Calculated properties

Task: estimate the PBEsol result for Al<sub>4</sub>C<sub>6</sub>Nb<sub>3</sub> (space group R-3m, No. 166).
Answer: mean atomic volume 11 Å3/atom